{"formula": "K2NpSe3", "sg": "C2/m", "xc": "r2SCAN+rVV10", "mh at 6° to [100] [m₀]": 4.5, "mh* (∥ b) [m₀]": 6.1, "hole effective mass at 6° from the normal to the ab plane [m₀]": 15}
{"formula": "olivine MgFeSiO4", "xc": "r2SCAN+U", "c-axis hole effective mass [m₀]": 25, "hole effective mass along [100] [m₀]": 45}
{"formula": "Li2Ag2MgF6", "sg": "C2/m", "xc": "r²SCAN", "hole effective mass mh* at 5° to the [101] axis [m₀]": 1.9, "mh* (∥ b) [m₀]": 14}
{"formula": "CsCo2PaO6", "sg": "Cmcm", "xc": "r2SCAN+U", "c-axis hole effective mass [m₀]": 0.81, "mh* (∥ b) [m₀]": 16, "hole effective mass along [100] [m₀]": 20}
{"formula": "Ho2HgO4", "sg": "C2/m", "xc": "r²SCAN", "effective mass of holes at 13° to the bc-plane normal [m₀]": 2.2, "hole effective mass at 13° from the c axis [m₀]": 4.0, "mh* (∥ b) [m₀]": 4.4}
{"formula": "SrGa2SnO6", "sg": "R-3", "xc": "r²SCAN", "effective hole mass parallel to the ab plane [m₀]": 2.8, "c-axis hole effective mass [m₀]": 26}
{"formula": "C14H12O4S", "sg": "Cc", "xc": "r2SCAN+rVV10", "hole effective mass mh* at 11° to the [101] axis [m₀]": 7.0, "mh at 22° to [100] [m₀]": 8.7, "mh* (∥ b) [m₀]": 46}
{"formula": "Co4(C2O4)(PO4)2·2H2O", "sg": "P21/c", "xc": "r2SCAN+U+rVV10", "mh at 5° to [100] [m₀]": 8.2, "mh* (∥ b) [m₀]": 9.1, "hole effective mass at 5° from the normal to the ab plane [m₀]": 27}